FeP2Zr2 in C2/m / DFT-r2SCAN / minimum Fe–P interatomic distance 2.25 angstrom / minimum Zr–Fe interatomic distance 2.62 angstrom / minimum Zr–P interatomic distance 2.64 angstrom
CaIn2F8 in C2/m / DFT-r2SCAN / ΔE_hull 31 meV/atom / cohesive energy Ec 4.43 eV/atom / density ρ 5.49 g/cm^3
MnO3Si in C2/c / r2SCAN+U / me* at 7° from the ab-plane normal 0.45 mₑ / electron effective mass along b 0.47 mₑ / electron effective mass me* at 7° from a 0.50 mₑ
B2Ga2K2O7 in P321 / DFT-r2SCAN / effective mass of electrons in the (001) plane 0.54 mₑ / effective electron mass in the c direction 0.49 mₑ
Tm4N2S3 in C2/m / DFT-r2SCAN (remark: 4f levels left out) / ΔE_hull 0.0 meV/atom / density ρ 7.35 g/cm^3
CsGaBiH in P3m1 / r2SCAN+rVV10 / electron density-of-states effective mass 0.042 mₑ / Nc at 300 K 2.1e+17 cm^-3 / CB1–CB2 separation 2.84 eV / mh* 0.37 mₑ / density-of-states mass md* for holes 1.1 mₑ / NV (300 K) 2.9e+19 cm^-3
Cu(H2PO2)2 in Pbca / r2SCAN+rVV10 / conduction-band effective mass 18.00 mₑ
HfInMn4 in F-43m / DFT-r2SCAN / DOS at the Fermi level (SOC included) 0.76 per eV per atom
AuGe2La2 in C2/m / DFT-r2SCAN / La 5d partial density of states at the Fermi level per eV per La atom 0.54 / La 4f partial density of states at the Fermi level per eV per La atom 0.055 / Au 5d partial density of states at the Fermi level per eV per Au atom 0.058 / Ge 4s partial density of states at the Fermi level per eV per Ge atom 0.018 / Ge 4p partial density of states at the Fermi level per eV per Ge atom 0.15
BaIInO6 in P312 / DFT-r2SCAN / effective hole mass parallel to the ab plane 8.7 mₑ / effective mass of holes in the c direction 6.5 mₑ
Cd3Cl3P in Pnma / r2SCAN+rVV10 / calculated minimum direct band gap 2.28 eV
HfCo3Al2 in P-3m1 / DFT-r2SCAN / shear modulus 105 GPa / Young's modulus of elasticity 259 GPa / Poisson ratio 0.24 / density ρ 8.74 g/cm^3 / hydrostatic bulk modulus 164 GPa / universal anisotropy factor AU 0.10
C6H6Cl2FeN2S2 in C2/c / r2SCAN+rVV10 / principal EFG component Vzz at the Fe site 22.2 ×10²¹ V/m² / EFG asymmetry parameter η at the Fe site 0.39 / principal EFG component Vzz at the N site -6.03 ×10²¹ V/m² / EFG asymmetry parameter η at the N site 0.08 / unsigned quadrupole coupling constant (QCC) of N 2.98 MHz / maximum nitrogen nuclear quadrupole resonance (NQR) frequency 2.29 MHz
Cl6CuKMo in C2/c / r2SCAN+U+rVV10 shifted to the HSE06 gap / long-wavelength index of refraction 1.86 / ε∞ 3.48 / refractive index at a wavelength of 589 nm 1.96 / optical anisotropy Δn in the long-wavelength limit 0.135 / birefringence (λ = 589 nm) 0.567 / absorption threshold for vertical transitions at α = 1 μm⁻¹ 1.70 eV
AgPdSbSe3 in P212121 / r2SCAN+rVV10 / 4d-projected electron count per Ag site in the occupied bands 9.8 / normalized first moment of the occupied Ag 4d projected density of states about the VBM -3.92 eV / 4d-projected electron count per Pd site in the occupied bands 9.0 / normalized first moment of the occupied Pd 4d projected density of states about the VBM -2.88 eV / 5s-projected electron count per Sb site in the occupied bands 1.9 / normalized first moment of the occupied Sb 5s projected density of states about the VBM -8.65 eV
Cl7IV3 in P3m1 / r2SCAN+U+rVV10 / ΔHf -1.4 eV/atom